LAK on r2SCAN geometries run on amorphous InGaZnO4 of low density (5.24 g/cm³), In atom (bonded to 5 O; 3.37 Å from the defect) at interstitial H (charge -1; as a hydroxyl; nearest metals Zn at 2.4 Å, In at 2.6 Å, In at 3.0 Å, Ga at 3.2 Å and Ga at 3.2 Å) (remark: such values missed their lab check, which had only other elements; a learned potential made the glass; metals trap two of the electrons, and in HSE06 such forms are almost never as stable as charge +1; includes a lasting rearrangement of the glass) finished: quadrupole coupling C_Q of ¹¹⁵In = 236 MHz